Simulation summary

compound; symmetry; case; method; remark; result; measured
Hf2RuSi2; C2/m; Mn substituting for Ru, 1 in 6; PBEsol; -; DOS within ~0.4 eV of EF 0.505 states/eV per atom; -
Zn2BaAsSb; #129; -; PBEsol; -; DOS within ~0.2 eV of EF 0.264 states/eV per atom; -
Pb2SrO2Cl2; #12; sheet, 1 layer; r²SCAN; -; electron band mass 0.52 m_0; -
VLaO4; #88; O-site Cl (Cl_O), 12.5% Cl; LDA; -; "net magnetic moment of the simulation cell (spin only) 1 μ_B; largest single-site spin moment (m_max) 0.960 μ_B"; -
CoC; #225; -; WC; -; mean atomic volume 7.8 Å³ per atom; -
wurtzite-stannite Cu2MgSiSe4; -; Cu-site Co (CoCu), 1 in 8; HSE06; -; substitution energy 0.04 eV; -
ZnCu2SiSTe3; #8; -; optB88-vdW; -; "calculated widest band gap in the vicinity of the Fermi level 0.297 eV; calculated energy separation between the highest filled and lowest empty states 0.297 eV"; -
half-Heusler HfPtPb; F-43m; (110) surface, 9.1 Å film; r²SCAN; -; "mean nearest-neighbor separation 2.717 Å; vertical distance between the film's topmost and bottommost nuclei 7.648 Å; minimum interatomic distance 2.589 Å"; -
MoMgN2; #194; Mg-site Ge (GeMg), 1 in 8; r2SCAN+D3(BJ); -; substitution energy 5.02 eV; -
ferroelectric NbLiO3; #161; O-site As (AsO), 1 in 24; HSE06; doubtful: the cells may differ in a second way, such as a distortion that only some of them made, so their differences needn't come from the stated change; "calculated widest band gap in the vicinity of the Fermi level 1.918 eV; calculated energy separation between the highest filled and lowest empty states 0.000 eV"; undoped NbLiO3 (R3c): band gap 4.19 eV (ultraviolet reflectivity)
AlV7; #166; Al-site Tl (Tl_Al), 1 in 4; vdW-DF3-opt1; -; DOS within ~0.4 eV of EF 1.288 states/eV per atom; -
Ti5Se4(110); #87; 6.8 Å film; PBEsol; -; surface energy 0.64 J/m2; -
Al2NP; R3m; (11-20) surface, 8.7 Å film; PBEsol; -; calculated direct band gap 0.909 eV; -
Ca2LaIr; Pnma; -; HSEsol; -; calculated electronic band gap 0.00 eV; -
CoEuGe3(100); #107; 4.2 Å film; PBEsol; -; E_vac − EF 4.15 eV; -
ordered CdSe0.5Te0.5; #156; Te-site S (STe), 1 in 9; PBEsol; -; substitution energy -0.54 eV; -
AgNiMg2; #123; Ag-site Au (AuAg), 1 in 8; r²SCAN; -; DOS within ~0.4 eV of EF 0.403 states/eV per atom; -
NbTaAsP; #9; As-site Si (SiAs) (site 1 of 2), 1 in 8; HSE06; -; substitution energy 0.96 eV; -
pyrite-type MgO2; -; Mg-site P (PMg), 1 in 8; PET-OMat-S (machine-learned potential); -; substitution energy 4.80 eV; -
MgSr2P2; #36; -; PET-OMat-S (machine-learned potential); -; mean atomic volume 27.2 Å³ per atom; -
Mo2SSe2Te; -; sheet; HISS; -; "calculated widest band gap in the vicinity of the Fermi level 1.909 eV; calculated energy separation between the highest filled and lowest empty states 1.909 eV"; -
L10 IrNb(101); -; 4.6 Å film; r²SCAN; -; "mean nearest-neighbor separation 2.624 Å; vertical distance between the film's topmost and bottommost nuclei 2.484 Å; minimum interatomic distance 2.624 Å"; -
ZnMnAsO; P4/nmm; -; MS-B86bl; -; largest single-site spin moment (m_max) 4.085 μ_B; -
BiMgBaH(11-20); #156; 9.6 Å film; HSE06; -; electron affinity χ 2.42 eV; -